DFT results

[hybrid DFT (HSE06)] CaK2Se4Zn2 (space group C2/m): calculated band gap = 2.77 eV
[DFT (r2SCAN)] Co5Ge4Y2 (space group Fmmm): calculated band gap = 0.00 eV